Calculated properties

| Crystal | Symmetry | Case | Theory | Remark | Result |
|---|---|---|---|---|---|
| PtAl4Ga | P4/mmm | - | rev-vdW-DF2 | - | density of states within about 0.2 eV of the Fermi level 0.261 states/eV per atom |
| ZrPt2Ag | I4/mmm | - | LAK | - | density of states within about 0.2 eV of the Fermi level 0.389 states/eV per atom; mean Fermi velocity 5.545 10⁵ m/s |
| cubic hafnium tantalum phosphide (HfTa3P4) | Pm-3m | - | r2SCAN+rVV10+SOC | doubtful | density of states within about 0.2 eV of the Fermi level 0.673 states/eV per atom |
| Pt3Al | Pm-3m | -3.6% biaxial strain in the (001) plane | DFT (PBEsol) | - | density of states within about 0.2 eV of the Fermi level 0.636 states/eV per atom; mean Fermi velocity 3.936 10⁵ m/s; energy relative to the unstrained cell 50.31 meV/atom; mean in-plane stress, positive in tension -16.52 GPa |